- ordered Mg0.25Hg0.75S [P3m1], +6.75% shear deformation between [1-100] and [0001]: MACE-MPA-0 (machine-learned potential) (remark: without LO-TO splitting) ω_max(Γ) 307 cm^-1
- Bi1 Cs2 Mg2 Sb1 [P4mm]: HSE06 calculated E_gap 1.24 eV
- L12 Ni3Ge, -4.5% (111) biaxial strain, out-of-plane dimension fixed: CHGNet 0.3.0 (machine-learned potential) elastic strain energy 67.77 meV/atom, average of the two in-plane principal stresses (tension taken as positive) -25.17 GPa
- Ac2 Lu2 S1 Te5 [Cm]: r²SCAN formation energy from the elements -1.83 eV atom⁻¹
- MnPd2O6 [P-31m]: MGGAC conduction-band effective mass 0.76 m₀
- At6 Cs2 K1 Rb3 [Cm]: HSE06 volume per atom 57.0 Å3/atom
- C2 Mg1 Mn1 O6 [R-3]: PBEsol largest local spin magnetic moment μ_spin 4.345 μ_B
- Li2 Na1 O3 [R32]: AM05 (remark: doubtful: it includes the strain energy of another functional's geometry) mixing energy relative to LiO and NaO in the P-6m2 structure 104.0 meV/atom
- antifluorite Li2O, ε_[001] = +4.5%, uniaxial: HSE06 lowest ω_opt(Γ) (< 0 if imaginary) 418.1 cm^-1
- elpasolite K2NaCuF6: PBEsol calculated E_gap 0.98 eV
- Ge2 N4 Zr1 [R3m]: PBEsol B0 187 GPa
- SrLa2O4 [C2/m]: r2SCAN+D3(BJ) lowest ω_opt(Γ) (< 0 if imaginary) 38.69 cm^-1